Simulation summary

Ti5ReOs4 [R-3m]
functional: DFT (r2SCAN)
calculated band gap: 0.00 eV

Na2InGaSn4 [P21]
functional: hybrid DFT (HSE06)
calculated band gap: 0.31 eV

CsSbTe4 [P-1]
functional: hybrid DFT (HSE06)
calculated band gap: 0.96 eV

Zn4CuPd3 [P4/mmm], no spin
functional: DFT (r2SCAN)
calculated band gap: 0.00 eV